Calculated properties

When an MFM capacitor at V = 0 (film: Pca21 HfO2 (001), both electrodes: W (110)) (8 cation planes thick, bcc W strained to fit the film, abrupt single-domain model, polarization counted from cubic fluorite, with 1/2 N added for each outermost cation at its top interface, polarized toward the top interface, at the interface that the polarization points toward) is calculated with r²SCAN+rVV10 (remark: not checked against measurements), the areal density of N(film)–W(electrode) contacts is 11.5 per nm², the shortest N(film)–W(electrode) distance is 2.01 Å, the mean contact distance between the film's nitrogen and the electrode's tungsten atoms is 2.12 Å, the areal density of O(film)–W(electrode) contacts is 10.2 per nm², the shortest O(film)–W(electrode) distance is 2.06 Å and the mean contact distance between the film's oxygen and the electrode's tungsten atoms is 2.23 Å.